Computed values

* monoclinic Cu2ZrSe3 (space group No. 12): DFT (r2SCAN) elastic constant (C44) 18.6 GPa, elastic constant (C55) 24.0 GPa, elastic constant (C66) 21.6 GPa, elastic constant (C15) 16.1 GPa, elastic constant (C25) 8.6 GPa, elastic constant (C35) 8.5 GPa
* A15 Mo3Al: DFT (r2SCAN) elastic constant (C11) 455 GPa, elastic constant (C12) 127 GPa, elastic constant (C44) 111 GPa
* monoclinic BaSn(PO4)2 (space group No. 12): DFT (r2SCAN) elastic constant (C46) -8.6 GPa
* orthorhombic La2IrIn (space group No. 63): DFT (r2SCAN) elastic constant (C11) 86.9 GPa, elastic constant (C12) 41.2 GPa, elastic constant (C13) 40.5 GPa, elastic constant (C22) 82.7 GPa, elastic constant (C23) 37.7 GPa, elastic constant (C33) 93.1 GPa
* orthorhombic Ca3ZnO4 (space group No. 65): DFT (r2SCAN) elastic constant (C44) 79.5 GPa, elastic constant (C55) 37.4 GPa, elastic constant (C66) 79.2 GPa
* monoclinic Y6AgTe5 (space group No. 12): r²SCAN+rVV10 elastic constant (C11) 103 GPa, elastic constant (C12) 31.2 GPa, elastic constant (C13) 45.9 GPa, elastic constant (C22) 104 GPa, elastic constant (C23) 46.5 GPa, elastic constant (C33) 86.0 GPa
* monoclinic Fr3Fe2Cl8 (space group No. 12): r²SCAN+U+rVV10 elastic constant (C44) 4.1 GPa, elastic constant (C55) 4.3 GPa, elastic constant (C66) 7.7 GPa, elastic constant (C15) -0.4 GPa, elastic constant (C25) 0.9 GPa, elastic constant (C35) 0.6 GPa
* orthorhombic ZrRhPtCu (space group No. 47): DFT (r2SCAN) elastic constant (C44) 118 GPa, elastic constant (C55) 108 GPa, elastic constant (C66) 94.1 GPa
* tetragonal Ta2W3 (space group No. 123): DFT (r2SCAN) elastic constant (C11) 426 GPa, elastic constant (C12) 197 GPa, elastic constant (C13) 190 GPa, elastic constant (C33) 434 GPa, elastic constant (C44) 90.5 GPa, elastic constant (C66) 85.6 GPa
* Cu2InBS4 (space group I-4): DFT (r2SCAN) elastic constant (C16) -2.4 GPa
* triclinic C22H24N4NiO8 (space group No. 2): r²SCAN+rVV10 elastic constant (C44) 21.0 GPa, elastic constant (C55) 4.5 GPa, elastic constant (C66) 4.2 GPa, elastic constant (C14) 2.8 GPa, elastic constant (C15) -1.7 GPa, elastic constant (C16) -3.0 GPa
* monoclinic Ba(O2)F (space group No. 8): DFT (r2SCAN) elastic constant (C11) 58.9 GPa, elastic constant (C12) 30.0 GPa, elastic constant (C13) 6.0 GPa, elastic constant (C22) 97.3 GPa, elastic constant (C23) 23.0 GPa, elastic constant (C33) 40.4 GPa